{"compound": "bare Cu(111)", "system": "ordered monolayer of the phosphonic acid C18H39O3P (R-PO(OH)2 → RPO3* + H2, R = octadecyl)", "method": "r2SCAN+rVV10 on rev-vdW-DF2 geometries", "remark": "this kind of calculation missed its lab check; at one density or more, includes a rearrangement of the surface", "packing density with the lowest energy per molecule (out of 3.64, 4.55 and 5.21) [molecules/nm²]": 4.55}